First-principles data

crystal; space group; system; method; average nearest-neighbor outward relaxation at the defect site [Å]; maximum displacement of a host atom from its unrelaxed position [Å]
NiPtScSn; F-43m; Sn_Pt⁰, 32-atom cell; r²SCAN; 0.158; 0.621